| compound | space group | functional | net magnetization [μB per atom] |
|---|---|---|---|
| Cs2Cd2InAlTe6 | C2/c, No. 15 | DFT-HSE06 | 0.00 |
| potassium cuprate(III) | C2/m, No. 12 | r2SCAN+U | 0.00 |
| CaRe4BeB3 | P2, No. 3 | DFT-r2SCAN | 0.00 |
| Mg3Al4C4Se | R-3m, No. 166 | DFT-r2SCAN | 0.00 |
| CaY6SbS7 | F-43m | DFT-r2SCAN | 0.00 |
| Li2Pt3Ga | P-3m1, No. 164 | DFT-r2SCAN | 0.00 |
| CrRh3O6 | R-3, No. 148 | DFT-r2SCAN | 0.00 |
| CaMg5Pd | Cmcm, No. 63 | DFT-r2SCAN | 0.00 |
| Al2Ti2TaNbO12 | Cm, No. 8 | DFT-r2SCAN | 0.00 |
| Zr4C3Br2 | P-3m1, No. 164 | DFT-r2SCAN | 0.00 |
| GaSeCl | Pmn21, No. 31 | HSE06+D3 | 0.00 |
| Sr4Zn4Sn19 | I-43m, No. 217 | DFT-r2SCAN | 0.00 |